According to DFT (r2SCAN), Al6Fe5 [#71] has an α_sol (flat surface) of 45 %, a daylight transmittance at a film thickness of 10 nm of 27 %, a plasmonic quality factor −ε_1/ε_2 at 633 nm of 0.05, an optical reflectivity at a wavelength of 633 nm of 54 % and a CIELAB a* − b* of -4.5.
According to DFT (r2SCAN), Mo4BeC2 [Cmcm] has an α_sol (flat surface) of 39 %, a daylight transmittance at a film thickness of 10 nm of 19 %, a plasmonic quality factor −ε_1/ε_2 at 633 nm of 0.00, an optical reflectivity at a wavelength of 633 nm of 58 %, a reflectance contrast between polarisations at 633 nm of 9 points and a mean imaginary relative permittivity ε″ due to interband transitions in the 800–2500 nm range of 48.2.
At the DFT (r2SCAN) level, Ti5Te4 [I4/m] shows an α_sol (flat surface) of 55 %, a daylight transmittance at a film thickness of 10 nm of 40 %, a plasmonic quality factor −ε_1/ε_2 at 633 nm of 0.00, an optical reflectivity at a wavelength of 633 nm of 47 %, a mean imaginary relative permittivity ε″ due to interband transitions in the 800–2500 nm range of 20.8 and an average 700–1350 nm optical absorption per particle volume for a small spherical nanoparticle in water of 5.4 μm² per μm³.
According to DFT (r2SCAN), In3MgSc5 [#193] has an α_sol (flat surface) of 46 %, a daylight transmittance at a film thickness of 10 nm of 31 %, a plasmonic quality factor −ε_1/ε_2 at 633 nm of 0.06, an optical reflectivity at a wavelength of 633 nm of 51 %, a mean imaginary relative permittivity ε″ due to interband transitions in the 800–2500 nm range of 34.8 and an average 700–1350 nm optical absorption per particle volume for a small spherical nanoparticle in water of 5.6 μm² per μm³.